Calculations on Ge20H46N2O2Zn2 (space group P-1) with rVV10 yield a conduction-band effective mass of 0.80 m₀.